formula & symmetry & method & modulus of rigidity [GPa] & elastic modulus (E) [GPa] & expt. \\
\hline
ScMoO3 & #161 & r2SCAN+U & 75 & 199 & - \\
Sr4Sb2O9 & #150 & DFT-r2SCAN & 44 & 113 & - \\
Ni6Cu2Ge7Si & #6 & r2SCAN+rVV10 & 43.2 & 117 & - \\
tantalum(III) nitride (TaN) & #189 & DFT-r2SCAN & 199.2 & 497 & Young's modulus 575.65 GPa (ε, 293 K) \\